Computed values

cubic Nb₆InSn (space group No. 200) by PBEsol -> E_f -0.12 eV/atom
monoclinic Zn₃GeO₄ (space group No. 8) by r²SCAN+rVV10 -> E_f -1.46 eV/atom
monoclinic ordered Bi₂Se₀.₅S₀.₅ (space group No. 7) by MACE-MPA-0 (machine-learned potential) (remark: doubtful: it relaxed to a cell whose proportions differ from the given one's by over 8%) -> E_f -0.08 eV/atom
trigonal In₂GaAs₂Sb (space group No. 156) by WC -> E_f -0.13 eV/atom
monoclinic Ti₄IrNi₃Si₄ (space group No. 6) by r²SCAN -> E_f -0.91 eV/atom
trigonal Ni₂AgSn₂ (space group No. 156) by PBEsol -> E_f -0.20 eV/atom
Sb₂TaNbSe₈, two-dimensional structure by PBE (remark: doubtful: it includes the strain energy of another functional's geometry) -> E_f -0.50 eV/atom
monoclinic In₃Ga₂As₂Sb₃ (space group No. 8) by SevenNet-l3i5 (machine-learned potential) -> E_f -0.17 eV/atom